## ordered Ga0.25Al0.75P0.5As0.5 [Pm], biaxially strained by +2% in the (001) plane
PBE results
static dielectric constant: 12.2